DFT results

We ran r²SCAN on AsF4Li7 [I4/mmm, tetragonal] and found that its V/N is 10.6 Å³/atom.

When Cs2O [Pnma, orthorhombic] is calculated with GGA-PBE, the formation energy from the elements is -0.91 eV atom⁻¹. As measured, Cs2O (anti-CdCl2 type, R-3m) has a formation enthalpy of -346 kJ/mol.

When H5LiO6Te [P1, triclinic] is calculated with r2SCAN+rVV10, the density ρ is 3.51 g/cm3 and the energy of cohesion is 3.75 eV atom⁻¹.

We ran r2SCAN+rVV10 on HfTe3 [P2_1/m, monoclinic] and found that its V/N is 29.1 Å³/atom.